Mn2Co21B6 (space group Fm-3m), Ni substituting for Co (3-fold site), 1 in 21 by DFT (PBEsol) -> average DOS within approximately ±0.4 eV of the Fermi level 1.190 states/eV per atom, near-EF spin polarization -20.55 %, total spin moment per cell 24.77 Bohr magnetons, largest local magnetic moment (spin contribution) 2.697 Bohr magnetons
ZnPd₉Nb₂ (space group P4/mmm) by DFT (PBEsol) (remark: doubtful: the average over energy may be far from the value at the Fermi level itself, and can even change the other way) -> average DOS within approximately ±0.4 eV of the Fermi level 0.566 states/eV per atom
RhZrMg₂ (space group F-43m) by MS-PBEl -> average DOS within approximately ±0.4 eV of the Fermi level 0.848 states/eV per atom
Cu3AsS4 (space group P-43m) by DFT (PBEsol) -> average DOS within approximately ±0.4 eV of the Fermi level 0.385 states/eV per atom
Pd₉ZrHf₂ (space group P4/mmm) by r2SCAN+SOC (remark: doubtful: the average over energy may be far from the value at the Fermi level itself, and can even change the other way) -> average DOS within approximately ±0.4 eV of the Fermi level 0.528 states/eV per atom
Ta₃ZrCa₃N₈ (space group R-3m), neutral missing calcium atom (VCa), simulation box of 30 atoms by HSE06 hybrid DFT -> average DOS within approximately ±0.4 eV of the Fermi level 0.000 states/eV per atom
RhSrBaGe (space group R3m) by r2SCAN+SOC -> average DOS within approximately ±0.4 eV of the Fermi level 0.890 states/eV per atom
NiCu7Zn4 (space group P-1), neutral Zn vacancy (site 2 of 2), 24-atom cell by HSE06 hybrid DFT -> average DOS within approximately ±0.4 eV of the Fermi level 0.253 states/eV per atom